| formula | symmetry | theory | remark | energy relative to the composition-weighted average of GeSi2N4 and HfSi2N4 in their Pm forms [meV per atom] |
|---|---|---|---|---|
| HfGeSi4N8 | Pm, monoclinic | r2SCAN0 | doubtful: it includes the strain energy of another functional's geometry | 22.16 |